{"compound": "(La,Sc):ZrO2, tetragonal P42/nmc, 6.25% La plus 6.25% Sc cation-site substitution with compensating vacancies on 3.12% of O sites", "system": "0 GPa, Zr28La2Sc2O62 quasirandom supercell, single configuration", "method": "r2SCAN", "remark": "the same calculation in r2SCAN+rVV10 missed its lab check; a more distorted form of the stress-free polar phase is lower; the tetragonal cell is distorted, and is tetragonal only on average", "total energy difference with respect to the polar Pca2_1 polymorph [meV per formula unit]": -20.4}